First-principles data

When MnTe (space group Cmc21) (+1.2% biaxial strain in the (100) plane) is calculated with DFT (LDA), the maximum atom-resolved spin moment is 4.488 Bohr magnetons. As measured, unstrained MnTe (NiAs type, P63/mmc) has an ordered moment of 5 μB (for Mn).

We ran HSE06+D3(BJ) on Sc₃VO₄Br₄ (space group Fmm2, No. 42) (at a pressure of 1.5 GPa) and found that its maximum atom-resolved spin moment is 1.646 Bohr magnetons.